First-principles data

Calculations on C replacing N in ordered In₀.₅Ga₀.₅N [Pmc2₁, orthorhombic] (crystallographic site 2a located at 0, 0.18, 0.6) with r2SCAN with HSE06 band edges (remark: further charges may be stable) yield a transition level above valence band (0/-1) of 0.61 eV and a transition level below conduction band (0/-1) of 0.97 eV.